Simulation summary

With PBEsol ΔSCF on r2SCAN+rVV10 geometries, we obtain for a C atom (bonded to 3 C and Mg; one of 2 alike) of intact adsorbed Mg(EtCp)2 on α-cristobalite SiO2(101) with 4.9 single silanols per nm² (coverage 0.61 per nm²) (remark: its lab check passed, but had no case like this) an EB(C 1s) (adsorbate-free surface E_vac = 0, calibrated to one experimental line) of 288.97 eV.